Computed values

crystal, space group, system, method, remark, formation energy at the VBM for charge state 0 [eV], formation energy at the VBM for charge state -1 [eV], formation energy at the VBM for charge state -2 [eV]
BaSb2Se4, P21/c, "interstitial Se, in the growth that favours it most", r2SCAN+rVV10 with HSE06 band edges, further charges may be stable, 0.99, 2.29, 3.15